* hexagonal TiPdGe (P-62m), under biaxial strain of +2.4% in the (0001) plane: DFT-r2SCAN D(E) averaged from about 0.2 eV below to about 0.2 eV above E_F 0.361 states/eV per atom, energy difference ΔE with respect to the unstrained lattice 8.977 meV/atom, mean biaxial stress (tension positive) 3.810 GPa
* rhombohedral Y2Zr3Zn2 (R3m), cell parameters taken from La2Zr3Zn2: DFT-r2SCAN (remark: doubtful: the average over energy may be far from the value at the Fermi level itself, and can even change the other way) D(E) averaged from about 0.2 eV below to about 0.2 eV above E_F 0.634 states/eV per atom
* tetragonal Ti3Pt4 (I4/mmm): DFT-PBEsol D(E) averaged from about 0.2 eV below to about 0.2 eV above E_F 0.781 states/eV per atom, G_VRH 62.36 GPa, aggregate Young's modulus Y (VRH) 169.1 GPa, second-order elastic constant C11 226.1 GPa, second-order elastic constant C12 195.8 GPa, second-order elastic constant C13 151.3 GPa
* hexagonal TiRu3 (P6_3/mmc), cell parameters taken from MoRu3: DFT-PBEsol (remark: doubtful) D(E) averaged from about 0.2 eV below to about 0.2 eV above E_F 1.204 states/eV per atom
* tetragonal Hf4NiAl (I422): rVV10 D(E) averaged from about 0.2 eV below to about 0.2 eV above E_F 1.153 states/eV per atom
* orthorhombic HfTi2Cr (Immm): DFT-r2SCAN D(E) averaged from about 0.2 eV below to about 0.2 eV above E_F 1.069 states/eV per atom, mean magnitude of the group velocity on the Fermi surface 2.788 10⁵ m/s
* tetragonal Hg2SnSiBi4 (I-4): DFT-r2SCAN D(E) averaged from about 0.2 eV below to about 0.2 eV above E_F 0.126 states/eV per atom
* tetragonal Co4Si (I4/m), under uniaxial strain of -1.5% in the [001] direction: WC D(E) averaged from about 0.2 eV below to about 0.2 eV above E_F 1.327 states/eV per atom, spin polarisation in the vicinity of the Fermi level -54.29 %, largest single-site spin moment (m_max) 1.192 μB